DFT results

Task: estimate the rev-vdW-DF2 result for a single Ir adatom on Si(100)-(2×1), with one NH2 and one H on each dimer, and every NH2 on the same side of the row (including any reaction with the surface) (remark: the same calculation in r2SCAN+rVV10 missed its lab check; an atom lies within the surface; it reacts with the surface, and a lower structure may well be missing).
Answer: binding energy relative to the free atom (positive = bound) 6.19 eV